First-principles data

Crystal & Symmetry & System & Functional & Result \\
\hline
Cu & Fm-3m & cleavage through a sheet of Ag on Cu sites in the (111) plane, 2.01 Ag per nm² or 1 per 9 primitive cells of the plane, neutral cell, cut between atomic planes 2.06 Å apart & r2SCAN meta-GGA & unrelaxed E$_{sep}$ (opening δ = 0.25 Å) 0.266 J m-2; unrelaxed E$_{sep}$ (opening δ = 0.45 Å) 0.666 J m-2; unrelaxed E$_{sep}$ (opening δ = 0.65 Å) 1.083 J m-2; unrelaxed E$_{sep}$ (opening δ = 0.9 Å) 1.546 J m-2; unrelaxed E$_{sep}$ (opening δ = 1.4 Å) 2.213 J m-2; unrelaxed E$_{sep}$ (opening δ = 2.2 Å) 2.740 J m-2 \\
Ru & P6$_3$/mmc, No. 194 & decohesion at a (0001) layer of iridium atoms substituting for ruthenium, 3.95 Ir atoms/nm² (1 per 4 primitive surface cells), charge-neutral supercell, cleaved between atomic layers 2.13 Å apart & r2SCAN meta-GGA & unrelaxed E$_{sep}$ (opening δ = 2.2 Å) 5.278 J m-2; ideal work of separation (rigid, fully separated) 5.741 J m-2 \\